DFT results

formula; symmetry; case; method; remark; result
amorphous Al2O3 film surface with an areal OH density of 7.2/nm²; -; "reaction O-H* + AlMe2(OiPr) → O-AlMe(OiPr)* + CH4 (AlMe2(OiPr) = isopropoxodimethylaluminium) at a full inhibitor layer of aniline (bound by aniline + OH* → C6H6N* + H2O; 4.5 per nm²), less one molecule per cell,, 1.11 nm² slab cell, gas phase at 10 Pa"; transition-state theory on rev-vdW-DF2//r²SCAN+rVV10; "not checked against measurements; an unconfirmed saddle; one patch of a glass that a learned potential made; other bonds change too; the slab has a lower form; with estimated vibrations"; "log10 of the net rate per site in s⁻¹, ignoring competing reactions (150 °C) -4.0; log10 of the net rate per site in s⁻¹, ignoring competing reactions (250 °C) -4.5; log10 of the net rate per site in s⁻¹, ignoring competing reactions (350 °C) -4.8"
Si-alloyed polar Pca2₁ HfO2 with Si on 6.25% of cation sites; -; (111) film, 0% biaxial strain, Hf30Si2O64 SQS cell, homogeneous polarization switching via Pbcm with O crossing the cation planes; LDA; "the same calculation in r2SCAN+rVV10 missed its lab check; real films switch at far lower fields"; "intrinsic coercive field from the path's steepest slope (forward) 21.1 MV/cm; intrinsic coercive field from the path's steepest slope (backward) 22.5 MV/cm"
zinc blende BP; -; B-site W, charge state +1, 2 unpaired electrons, free-carrier scattering neglected, defect concentration 1 × 10²⁰ cm⁻³; PBEsol (partly with r²SCAN force constants) + T-matrix and Boltzmann transport; "the same calculation in r2SCAN missed its lab check on dopants that give free carriers; leaves out scattering by the defect's spin or reorientation; from a small supercell, whose images affect the defect strongly"; "lattice thermal conductivity at 200 K 139 W/(m K); lattice thermal conductivity at 400 K 88.9 W/(m K); lattice thermal conductivity at 600 K 70.0 W/(m K)"
gas-phase reaction InCl2(NiPr2) → InCl2(NHiPr) + propene; -; -; r²SCAN-D4//PBE0-D3(BJ); not checked against measurements; reaction enthalpy at 298 K 70.7 kJ/mol
sandwich of non-crystalline Al2O3 between tungsten (110) slabs enriched in oxygen by 6.2 atoms per nm²; -; "O atom (bonded to 3 Al at 1.76 to 1.84 Å; 5.3 Å into the amorphous Al2O3 from the electrode's outer plane) in a stack"; PBEsol ΔSCF on r²SCAN geometries; "atoms' shifts narrowly missed their lab check; one small model of the interface; the stack has a lower, rebuilt form; the oxide's binding energies are probably too high"; core-level O 1s binding energy (from the Fermi level, calibrated to one measured line) 532.33 eV
Cu; No. 225; substitutional As on the Cu site at the (111) intrinsic stacking fault; r2SCAN; not checked against measurements; segregation energy (on the site nearest the fault plane, negative if bound) -0.134 eV
methylated amorphous SiO2 (a model of SiOCH), with 2.8 Si-CH3 and 1.4 OH per nm², carrying the product of C-H* + RuO4 → C-(RuO4·H)*; -; reaction RuO2(OH)(μ-O)* + H2 → RuHO(OH)2(μ-O)*, 1.45 nm² cell, gas at 10 Pa; transition-state theory on rev-vdW-DF2//r²SCAN+rVV10; "not checked against measurements; one patch of a glass that a learned potential made; the slab may have a lower form"; "Arrhenius activation energy of the reaction from the adsorbed state (250 °C) 1.10 eV; log10 of the rate constant of the reaction from the adsorbed state in s⁻¹ (250 °C) 0.0; log10 of the reverse rate constant in s⁻¹ (250 °C) -2.4; log10 of the forward rate per site in s⁻¹, ignoring the reverse reaction (250 °C) -8.3"
Rh4Pb5; Fmmm; r2SCAN structure, axes a < b < c; r²SCAN + spin-orbit coupling + Boltzmann transport with a constant relaxation time; "the same calculation in r2SCAN missed its lab check on Hall coefficients for a constant mean free path; a component's sign depends on the scattering that is assumed"; "ordinary weak-field Hall coefficient at 295 K (negative if electron-like) (field along a) 3.75 ×10⁻¹⁰ m³/C; ordinary weak-field Hall coefficient at 295 K (negative if electron-like) (field along b) 4.04 ×10⁻¹⁰ m³/C; ordinary weak-field Hall coefficient at 295 K (negative if electron-like) (field along c) 4.05 ×10⁻¹⁰ m³/C; ordinary weak-field Hall coefficient at 295 K (negative if electron-like) (averaged over directions) 3.94 ×10⁻¹⁰ m³/C"
an N vacancy near the interface of Si3N4 on Si(001); -; 0.3 Å into the amorphous Si3N4 from interface 1, at a site bonded to 3 Si; HSE06; "one site in one model; shallow levels aren't counted; a nearby site is lower; a lower state of another sort isn't counted; the carrier is trapped on other atoms nearby; the defect moves or rebonds away from this site"; "stable charge with the Fermi level at the VBM of Si 1 e; stable charge with the Fermi level at the CBM of Si -1 e"
I⁻ formation from gas-phase GeOI2⁻ by neutral loss of GeOI; -; -; ωB97M-V//ωB97X-D3(BJ); not checked against measurements; dissociation energy at 0 K 1.76 eV
amorphous MoO3 with 4.1 × 10¹⁴ OH/cm² (model of Mo native oxide); -; "reaction O-H* + HfCl4 → O-HfCl3* + HCl at a full inhibitor layer of aniline (bound by aniline + OH* → C6H6N* + H2O; 2.7 per nm²), less one molecule per cell,, 1.46 nm² of surface per supercell"; HSE06-D3(BJ)//r²SCAN+rVV10; "not checked against measurements; a structure isn't fully relaxed; one patch of a glass that a learned potential made"; reaction energy (from the separated reactants to the separated products) -0.55 eV
Si; No. 227; ordered substitutional alloy with Be occupying 1/16 of the Si sites, F-43m Si15Be cell, zero net charge, [111] tensile loading, transverse and shear stresses relaxed; RPBE; "not checked against measurements; earlier instabilities weren't tested"; "ideal tensile strength (first peak of the true stress) 18.9 GPa; engineering tensile strain at the peak stress 20 %; change in the ideal tensile strength from the pure host's 3.1 %"
amorphous HfO2 with 6.7 OH per nm²; -; "reaction HfCl4 → HfCl3* + Cl* at a full inhibitor layer of trimethoxy(propyl)silane (bound by Si(nPr)(OMe)3 + H* → SiC5H13O2* + CH4O; 2.5 per nm²), less one molecule per cell,, 1.19 nm² cell"; rev-vdW-DF2//r²SCAN+rVV10; "not checked against measurements; one patch of a glass that a learned potential made"; reaction energy (from the separated reactants to the adsorbed products) -1.05 eV
clean (110) surface of molybdenum; -; band of the Ti-Cl stretch of Cl bonded to Mo and Ti (one mode per cell) at the reacting site after the step TiCl4 → TiCl3* + Cl*, computational cell 1.1 nm² in area; r²SCAN+rVV10; "such values missed their lab check in r2SCAN+rVV10; the product may have lower forms"; harmonic wavenumber 361 cm-1
amorphous phase of In-Ga-Zn-O with 1:3:6 cation stoichiometry; -; "O atom (bonded to 2 In and 1 Ga; 3.61 Å from the defect) at interstitial H (charge -1; as a hydroxyl; nearest metals Zn at 2.5 Å, Zn at 2.6 Å, In at 2.7 Å, Ga at 3.0 Å and Zn at 3.0 Å)"; HSE06 on r²SCAN geometries; "such values missed their lab check; a learned potential made the glass; it may ionize in a larger cell; metals trap two of the electrons, and in HSE06 such forms are almost never as stable as charge +1; includes a lasting rearrangement of the glass"; quadrupole coupling C_Q of ¹⁷O 5.93 MHz
TiHNCl(ads) → TiHN(ads) + Cl(ads) on TiN(100) with mixed N/Ti termination; -; -; RPBE//rev-vdW-DF2; this method puts whole depositions too far uphill; reaction energy (each species adsorbed separately) 1.19 eV
2H-WS2; No. 194; W-site Ti, 2H polytype, experimental lattice constants, charge state -2; r2SCAN; -; "Bader charge of S (mean over 6 atoms 2.4 Å from the defect's centre) -0.78 e; Bader charge of W (mean over 6 atoms 3.2 Å from the defect's centre) 1.32 e; Bader charge of S (mean over 3 atoms 4.0 Å from the defect's centre) -0.71 e"
clean (111) surface of aluminum; -; intact adsorbed aniline, surface coverage 0.91 nm⁻²; r²SCAN on r²SCAN+rVV10 geometries; -; work function with the adsorbate 3.27 eV
β-Si3N4; -; B–Si complex (B_Si–Si_N), lowest-energy configuration for each charge state; DD-r²SCAN; not checked against measurements; "relaxation volume (charge +1, Fermi level at the valence band top) 6.4 Å³; relaxation volume (charge +1, Fermi level at the conduction band bottom) 8.7 Å³"
aqueous conversion of [Cu(C2H3O3)(H2O)4]⁺ (octahedral, doublet, ligand bound by 1 alcohol OH and 1 carboxyl O, protonated at coordinated alcohol O) to [Cu(C2H3O3)(H2O)5]⁺ (octahedral, doublet, ligand bound by 1 carboxyl O, protonated at alcohol O); -; "balanced by liquid water; ligand, in any protonation state: glycolate"; ωB97M-V/SMD//B3LYP-D4 with 12 explicit outer waters and a learned potential's vibrations; "not checked against measurements; unsure by about 10 kJ/mol"; standard Gibbs energy change at 25 °C 24.0 kJ/mol
bare tungsten(110); -; "reaction Hf(NMe2)4 → Hf(NMe2)3* + NMe2* (Hf(NMe2)4 = tetrakis(dimethylamido)hafnium) at a full inhibitor layer of butanethiol (bound by BuSH → C4H9* + S* + ½ H2; 2.7 per nm²), less one molecule per cell,, 1.48 nm² slab cell, gas phase at 10 Pa"; transition-state theory on r²SCAN+rVV10; "not checked against measurements; the product can fall back, so it assumes a further step that takes 1 s; with estimated vibrations"; "log10 of the net rate per site in s⁻¹, ignoring competing reactions (150 °C) -0.8; log10 of the net rate per site in s⁻¹, ignoring competing reactions (250 °C) -4.4; log10 of the net rate per site in s⁻¹, ignoring competing reactions (350 °C) -6.8"
non-crystalline In-Ga oxide of metal composition In:Ga = 3:1; -; "O atom (of a hydroxyl; neighbours Ga at 1.93 Å (which has 4 O), In at 2.23 Å (6 O); H at 0.980 Å; 0.98 Å from the defect) at interstitial H (charge +1; as a hydroxyl; nearest metals Ga at 2.5 Å, In at 2.7 Å, Ga at 2.9 Å, Ga at 3.2 Å and In at 3.2 Å)"; r2SCAN; "such values missed their lab check; a learned potential made the glass; the sign means little, as η is near 1"; "quadrupole coupling C_Q of ¹⁷O 5.98 MHz; field-gradient asymmetry η 0.95"
silicon at the Σ3 (112)[1-10] symmetric tilt grain boundary in fcc iridium; -; A = 0.72 nm² per solute; r2SCAN; not checked against measurements; free-surface segregation energy from a substitutional site in bulk Ir (negative if bound) (solute left where the cleavage finds it) -1.04 eV
gas-phase oxidative addition Rh(acac)(cod) + HCl → RhH(acac)(cod)Cl; -; acac: acetylacetonate, cod: 1,5-cyclooctadiene; transition-state theory with Eckart tunneling on PBE0-D3(BJ)//ωB97X-D3(BJ); "the same calculation in ωB97M-V missed its lab check on rates; may be far slower at low pressure"; "log10 of the rate constant in cm³ molecule⁻¹ s⁻¹ (100 °C, high-pressure limit) -20.7; log10 of the rate constant in cm³ molecule⁻¹ s⁻¹ (200 °C, high-pressure limit) -19.2; log10 of the rate constant in cm³ molecule⁻¹ s⁻¹ (300 °C, high-pressure limit) -18.1; log10 of the rate constant in cm³ molecule⁻¹ s⁻¹ (400 °C, high-pressure limit) -17.4"